Computed values

Within PBEsol, t-HfO₂ (space group P42/nmc) with 75% Zr placed in adjacent cation planes in turn, the planes perpendicular to c of the polar phase (stress-free, Zr24Hf8O64 cell) (remark: not checked against measurements) is found to have a ⟨ε_∞⟩ of 5.49. Within transition-state theory on r2SCAN+rVV10, one NH3 molecule in amorphous SiO2 of low density (at one cell's bottleneck, in a ring of 9 Si and 9 O atoms, centred 2.26 Å from the nearest atom of the undisturbed glass, closest contact H to O 2.16 Å) (remark: not checked against measurements; the glass is a bond-switching model; a lower path may be missing; uncertain by an order of magnitude or more; a real film may be far more permeable) is found to have a log10 of that cell's dilute-gas permeability in mol/(m s Pa) at 200 °C of -18.0, a log10 of that cell's dilute-gas permeability in mol/(m s Pa) at 400 °C of -17.0 and a log10 of that cell's dilute-gas permeability in mol/(m s Pa) at 900 °C of -15.9. Within HSE06 (partly with r2SCAN force constants) + T-matrix and Boltzmann transport, As at the Zn position in IGZO (space group R3m, rhombohedral) (ordered model, charge +1, no free-carrier scattering, 1e20 defects/cm³, averaged over directions) (remark: the same calculation in r2SCAN missed its lab check on dopants that give free carriers; the defect's scattering is probably a little low; the real, disordered material conducts heat much less well) is found to have a κ_lat at 300 K with the defect modeled as a pure force-constant perturbation of 16.8 W/m·K. Within a collision-limit estimate on PBE0-D3(BJ), the gas-phase reaction Ti(NMe2)(OiPr)3 → Ti(OiPr)3 + NMe2 (remark: not checked against measurements) is found to have a log10 of an upper bound on the high-pressure rate constant in s⁻¹ at 200 °C of -10.5, a log10 of an upper bound on the high-pressure rate constant in s⁻¹ at 300 °C of -4.9 and a log10 of an upper bound on the high-pressure rate constant in s⁻¹ at 400 °C of -1.1. (cyclopentadienyl)tris(dimethylamido)hafnium adsorbed on a full inhibitor layer of 1-hexyne (bound by BuCCH → C6H9* + ½ H2; 5.4 per nm²), less one molecule per cell, on bare W(110) (1.48 nm² cell) was studied in optB88-vdW//r2SCAN+rVV10 (remark: not checked against measurements), where its ΔE_ads for the molecularly adsorbed state (negative = stable) equals -0.82 eV. Within r2SCAN ΔSCF on r2SCAN+rVV10 geometries, a surface Cu atom (bonded to 9 Cu, and to C of the adsorbate; level with the adsorbate-free surface's top heavy atom; one of 3 alike) beside reacted COS (split into CO (on Cu) and S (on Cu)) on bare Cu(111) (coverage 1.14 per nm²) (remark: its lab check passed, but had no case like this; other products may be lower) is found to have a Cu 2p3/2 core-level binding energy relative to E_F (calibrated against one experimental peak) of 933.04 eV, a Cu 2p3/2 chemical shift referenced to the substrate's own Cu 2p3/2 line of 0.24 eV, a Cu 2p3/2 CLS in the initial-state approximation, relative to the substrate peak of 0.29 eV and a Cu 2p3/2 core-level shift from the substrate line (final-state part only) of -0.05 eV. Within r2SCAN, magnesium on the gallium site at the undissociated basal-plane screw dislocation in gallium mononitride (space group P6₃mc, hexagonal) (Burgers vector 1/3⟨11-20⟩, line along ⟨11-20⟩, core structure: shuffle set, in the middle of a six-membered ring, one defect per 12.7 Å of line) is found to have a nearest-neighbor distance of Mg in bulk, q = -1 of 2.03 Å and a Löwdin charge of Mg in the bulk, charge state -1 of 1.64 e. Within transition-state theory on ωB97M(2)//PBE0-D3(BJ), the gas-phase reaction Ti(NEt2)(OMe)3 → Ti(NHEt)(OMe)3 + C2H4 (remark: not checked against measurements) is found to have a base-10 logarithm of the high-pressure limiting rate constant (in s⁻¹) at 200 °C of -17.8, a base-10 logarithm of the high-pressure limiting rate constant (in s⁻¹) at 300 °C of -12.3 and a base-10 logarithm of the high-pressure limiting rate constant (in s⁻¹) at 400 °C of -8.5. an m-Hf₀.₅Zr₀.₅O₂ (110) slab in vacuum (P21/c, 3 cation layers) (Hf and Zr in alternate planes, bare) was studied in r2SCAN+rVV10 (remark: not checked against measurements; it may have no barrier to the lower form; only metastable; the k-mesh can miss a band edge), where its E_vac − E_CBM(bulk) at the surface with the higher vacuum level equals 1.66 eV and its E_vac − E_CBM(bulk) at the face with the lower vacuum level equals 1.61 eV. Within ωB97M-V//ωB97X-D3(BJ), the reaction PCl₂(NCO)⁺(g) → PCl(NCO)(g) + Cl⁺(g) (remark: not checked against measurements) is found to have a dissociation energy D_0 of 6.78 eV. gaseous Zr(NEt2)2 (name: bis(diethylamido)zirconium) was studied in r2SCAN-D4//ωB97X-D3(BJ) (remark: not checked against measurements), where its anion VDE equals 0.30 eV. Sn at the P position in In₄AsP₃ (space group P4̄3m, cubic) (an ordered alloy) was studied in r2SCAN+rVV10 with HSE06 band edges (remark: this method missed its lab check on levels), where its zero-phonon energy for electron capture at a centre of charge 0 equals 0.63 eV. Within CCSD(T) with measured sublimation enthalpies, the deposition of solid Mo from MoF₅ vapor and 5/8 equiv of gaseous Si₂H₆ with 5/4 SiF₄ and 15/8 H₂ as gaseous byproducts is found to have a 298 K reaction enthalpy of -8.06 eV. A missing C atom adjacent to As at the Si position in 4H-carborundum (in its lowest form at each charge) was studied in HSE06 (remark: not checked against measurements), where its Ω_rel for q = -1 with E_F at the valence-band maximum equals 1.1 Å3, its relaxation volume for q = -1, E_F at the CBM equals 0.7 Å3, its strain derivative of the defect formation energy, dE_f/dε, for biaxial tension in the (001) plane, q = -1, E_F at the VBM equals 59 meV/%, its rate of change of the formation energy with uniaxial-stress tensile strain along [100], q = -1, Fermi energy at the valence band edge, lowest value over orientations equals -91 meV/% and its max ∂E_form/∂ε for [100] uniaxial stress, tension positive, maximum taken over orientations, charge state q = -1, ε_F = VBM equals 139 meV/%. Within r2SCAN ΔSCF on r2SCAN+rVV10 geometries, a C atom (in C8H13Pt; bonded to 3 H and Pt; one of 2 alike) of the adsorbed product of the step Pt(MeCp)Me3 → Pt(MeCp)Me2* + Me* on pristine Ir(111) (coverage 0.98 per nm²) (remark: its lab check passed, but had no case like this; the product may have lower forms) is found to have a C 1s core-level binding energy relative to E_F (calibrated against one experimental peak) of 283.04 eV. Within ωB97M-V/SMD//B3LYP-D4, the aqueous cleavage of the Si-N bond of Si(NHSiH3)(NH2)2-NH2 (a cluster model of silicon nitride) by OH⁻ (3 further explicit waters, etchant at 1 mol/L, associative path) (remark: this method missed its lab check; in ωB97M-V/SMD it lies below a neighboring minimum, so is no barrier from that side) is found to have a ΔG‡ for Si-N bond cleavage via TS3 measured from the separated reactants at 25 °C of 18.2 kJ mol⁻¹.